Simulation summary

We ran PBEsol on Hf5Se4 in I4/m and found that its C33 is 171.0 GPa, its C44 is 70.99 GPa, its Voigt-Reuss-Hill Poisson ratio ν_VRH is 0.270, its polycrystalline longitudinal elastic wave velocity vl is 3.917 km/s, its S-wave velocity of the polycrystalline material is 2.198 km/s and its Debye temperature from elastic constants is 265.8 K.

We ran PBEsol on the (101) surface of MnCo5 in P4/mmm (9.5 Å film) (remark: doubtful) and found that its density of states within about 0.2 eV of the Fermi energy is 1.321 states/eV per atom, its spin polarization P close to the Fermi level is -36.63 % and its largest single-site spin moment (m_max) is 1.837 Bohr magnetons.

We ran PBEsol on NbMoIr3Co3 in Amm2 and found that its density of states within about 0.4 eV of the Fermi energy is 0.820 states/eV per atom, its spin polarization P close to the Fermi level is 1.45 %, its largest single-site spin moment (m_max) is 0.228 Bohr magnetons and its energy relative to the composition-weighted average of Mo2Ir3Co3 and Nb2Ir3Co3 in their P-6m2 forms is 2.673 meV per atom.

We ran HSE12s on GdScGe (100) in I4/mmm (4.2 Å film) and found that its magnetic moment per atom is 2.67 μ_B/atom.

When a neutral interstitial Xe atom (Xe_i) in RbBeI3 in C2/m (30-atom cell) is calculated with r2SCAN, the maximum host-atom displacement is 1.636 angstrom.

We ran r2SCAN on Cd substituting for Zn (Cd_Zn) (site 3 of 6) in BeZn6S4Te3 in Cm (1 in 12) and found that its lattice parameter a is 28.59 angstrom, its unit-cell parameter b is 4.018 angstrom, its c-axis lattice parameter is 5.640 angstrom, its average of the 4 shortest interatomic distances from the doping site is 2.646 angstrom and its volumetric strain based on volume per atom is 1.737 %.

When a neutral Ta vacancy defect (Vac_Ta) (site 2 of 2) in TaWMoP3 in Pmm2 (48-atom cell) is calculated with v2-sregTM, the density of states within about 0.4 eV of the Fermi energy is 0.387 states/eV per atom.

When neutral antisite Cu on the Ni sublattice (Cu_Ni) (next to 6 Cu and 6 Ni) in Ni5Cu4 in I4/mmm (27-atom cell, Ni-rich) is calculated with r2SCAN, the energy of formation is -0.19 eV.

We ran TM on the (110) surface of RuCuGa2 in P4/mmm (4.4 Å film) and found that its WF is 4.71 eV.

We ran MACE-MPA-0 (machine-learned potential) on Ir4SnPb3 in Imm2 and found that its E_form is 0.14 eV/atom.

We ran r2SCAN+D3(BJ)-ATM on Pt2Cu in P3m1 and found that its density of states within about 0.4 eV of the Fermi energy is 0.762 states/eV per atom.

We ran HSE06 on Ca substituting for Y (Ca_Y) in YInAlN3 in P21 (1 in 6) and found that its calculated widest band gap in the vicinity of the Fermi level is 1.911 eV, its calculated energy gap between occupied and unoccupied states is 0.891 eV, its M_tot per cell is 1 Bohr magnetons and its largest single-site spin moment (m_max) is 0.590 Bohr magnetons.